First-principles data

We ran r²SCAN+rVV10 on LiZnGaS3 [Cm] and found that its density is 3.38 g/cm³, its energy above competing phases is 27 meV/atom and its cohesive energy is 3.68 eV/atom.
We ran r2SCAN on Rb2Zn2ThSeS4 [C2/m] and found that its bulk modulus is 26 GPa.
When TiV19O20 [P-1] is calculated with r²SCAN+U, the formation energy is -2.13 eV per atom.
We ran r2SCAN on Ti3Ta5Ir8Cu3Si8 [Amm2] and found that its formation energy is -0.71 eV per atom.
When the (001) surface of Rb4Sc15S21 [Cm] is calculated with r2SCAN, the surface energy is 0.19 J/m².
We ran r²SCAN+U on Ti2VO5 [C2/c] and found that its largest atomic moment is 2.02 μB, its magnetisation is 0.00 T and its lead of parallel spins over the best other order is -4 meV per magnetic atom.
We ran r2SCAN on Ni8O7 [Pmmm] and found that its largest atomic moment is 1.56 μB, its magnetisation is 0.00 T and its lead of parallel spins over the best other order is -155 meV per magnetic atom.
When MgBeTe2 [I-42d] is calculated with HSE06+D3, the theoretical least direct gap is 2.69 eV, the theoretical band gap with spin-orbit coupling is 2.41 eV, the density is 4.59 g/cm³ and the energy above competing phases is 70 meV/atom.
When Tl4In2Cr3Ti3Se16 [P-1] is calculated with r2SCAN, the density is 5.71 g/cm³, the cohesive energy is 3.64 eV/atom and the states at Fermi level is 0.295 per eV per atom.
We ran r²SCAN+rVV10 on CsRbNi18In16Sb4 [R3m] and found that its density is 7.90 g/cm³, its energy above competing phases is 27 meV/atom, its cohesive energy is 3.84 eV/atom and its states at Fermi level is 0.49 per eV per atom.
We ran r2SCAN on ScZrHgB3 [P-3m1] and found that its bulk modulus is 141 GPa.
We ran r²SCAN+rVV10 on LiY2AgTe4 [P-4] and found that its formation energy is -1.28 eV per atom.
When the (110) facet of RuB2-type OsB2 is calculated with r²SCAN+rVV10, the surface energy is 2.46 J/m².
When Li4Mg2HfZr3N8 [R-3m] is calculated with r2SCAN, the density is 5.55 g/cm³, the energy above competing phases is 11 meV/atom and the cohesive energy is 5.42 eV/atom.
When Cs2KY4CuTa8O28 [C2] is calculated with HSE06, the theoretical band gap is 3.01 eV.
We ran r2SCAN on Mo3ZnSi5 [P6122] and found that its magnetic moment is 0.00 μB per atom.
We ran HSE06 on ZnGa3ON3 [P1] and found that its theoretical least direct gap is 2.61 eV and its theoretical band gap with spin-orbit coupling is 2.61 eV.
When GdHO [F-43m] is calculated with r2SCAN, the shear modulus is 74 GPa and the Young's modulus is 187 GPa.
We ran r²SCAN+U on CeBi8Fe7(BO3)16 [P-1] (remark: the magnetic order is undecided) and found that its largest atomic moment is 4.07 μB, its magnetisation is 0.06 T and its size of the spin polarisation at Fermi level is 0.00 %.
We ran r²SCAN+D4 on Al2SiS2 [P-3m1] and found that its formation energy is -0.80 eV per atom.
When ScZr3C2 [R-3m] is calculated with r2SCAN, the density is 5.44 g/cm³, the energy above competing phases is 53 meV/atom, the cohesive energy is 6.74 eV/atom and the states at Fermi level is 0.43 per eV per atom.
We ran HSE06+D3 on Cs2Sn2Te5 [I-42m] and found that its formation energy is -0.52 eV per atom.
We ran r2SCAN on BaPdO2 [Pnma] and found that its magnetic moment is 0.00 μB per atom.
When Rb2Sr3Si4Te4O24 [R-3] is calculated with r²SCAN+rVV10, the magnetic moment is 0.00 μB per atom.